SevenNet-l3i5 (machine-learned potential) run on monoclinic BaBiO3 [C2/m] finished: lowest optical phonon frequency at Γ (imaginary shown as negative) = 48.46 cm⁻¹
HSE run on AgInTe2 [I-42d], at 0.5 GPa finished: lowest optical phonon frequency at Γ (imaginary shown as negative) = 31.01 cm⁻¹
LDA run on Si4GeSn3 [P2] finished: lowest optical phonon frequency at Γ (imaginary shown as negative) = 57.68 cm⁻¹
GGA-PBEsol run on Al7As6Sb [R3m] finished: incompressibility = 69 GPa
optB86b-vdW+U run on chalcopyrite CuAlTe2 finished: volume per atom = 28 Å^3/atom
MS-B86bl run on ScAlPAs [R3m], -0.5% biaxial strain in the (11-20) plane finished: calculated band gap = 1.2 eV
PET-MAD-S 1.6 (machine-learned potential) run on Ag2Bi2S3Se [C2] (remark: without LO-TO splitting) finished: highest phonon wavenumber at q = 0 (without LO–TO splitting) = 259 cm⁻¹
LDA run on ZnY2ScC [P4/mmm] finished: average DOS within approximately ±0.2 eV of the Fermi level = 0.839 states/eV per atom
optB88-vdW run on Rb2Li2PbO4 [C2/m] finished: effective mass of electrons = 0.43 m0
GGA-PBEsol run on Lu3NbO7 [Cmcm], in the La3NbO7 lattice finished: lowest optical phonon frequency at Γ (imaginary shown as negative) = -127.5 cm⁻¹, orientationally averaged electronic relative permittivity εr,∞ = 5.040, directionally averaged long-wavelength refractive index = 2.245
HSE run on CrNb2CN2 [Immm], (010) plane strained biaxially by +1.5% (remark: doubtful) finished: strain energy = 9.261 meV/atom
PET-MAD-S 1.6 (machine-learned potential) run on Y2O2Se [P-3m1] finished: directionally averaged lattice thermal conductivity κL at room temperature = 13.06 W/mK, phonon thermal conductivity perpendicular to the c-axis at room temperature = 13.67 W/mK, c-axis lattice thermal conductivity at room temperature = 11.83 W/mK, mean κ_lat of the monoisotopic crystal at room temperature = 13.58 W/mK